DFT results

With r2SCAN+rVV10, we obtain for BaNiScSe3 in P-1 a NN Ni–Ni separation of 2.35 Å, a NN Ni–Se separation of 2.41 Å, a NN Sc–Se separation of 2.66 Å and a NN Ba–Se separation of 3.23 Å.
Calculations on Ag2BiY5 in I4/mcm with r2SCAN meta-GGA yield a NN Y–Ag separation of 3.04 Å and a NN Y–Bi separation of 3.30 Å.
With r2SCAN+rVV10, we obtain for Ba2SbSe3 in Immm a NN Sb–Se separation of 2.68 Å and a NN Ba–Se separation of 3.23 Å.
Calculations on Cl8Li2PaSr in Cmmm with r2SCAN+rVV10 yield a NN Li–Cl separation of 2.38 Å, a NN Pa–Cl separation of 2.60 Å and a NN Sr–Cl separation of 2.79 Å.
With r2SCAN+U+rVV10, we obtain for Cl3IW in C2/m a NN W–Cl separation of 2.32 Å and a NN W–I separation of 2.78 Å.
With r2SCAN meta-GGA, we obtain for Ag6V2O5(AsO4)2 in C2/c a NN V–O separation of 1.65 Å, a NN As–O separation of 1.69 Å and a NN Ag–O separation of 2.21 Å.
Calculations on Ga2LaMg2Zn2 in R-3m with r2SCAN meta-GGA yield a NN Zn–Ga separation of 2.54 Å, a NN Mg–Zn separation of 2.89 Å and a NN La–Ga separation of 3.30 Å.
Calculations on AuGa8Pd2 in C2/m with r2SCAN meta-GGA yield a NN Ga–Ga separation of 2.44 Å, a NN Au–Ga separation of 2.60 Å and a NN Pd–Ga separation of 2.64 Å.
With r2SCAN meta-GGA, we obtain for Ir2Mo4Rh3 in C2/m a NN Mo–Rh separation of 2.69 Å and a NN Mo–Ir separation of 2.70 Å.
With r2SCAN meta-GGA, we obtain for H2HfSe in R3m a NN Hf–H separation of 2.03 Å, a NN H–H separation of 2.06 Å and a NN H–Se separation of 2.55 Å.
Calculations on AsCuO4 in C2/c with r2SCAN meta-GGA yield a NN As–O separation of 1.70 Å and a NN Cu–O separation of 1.82 Å.
Calculations on antiperovskite Mn3NNi with r2SCAN meta-GGA yield a NN Mn–N separation of 1.94 Å and a NN Mn–Ni separation of 2.74 Å.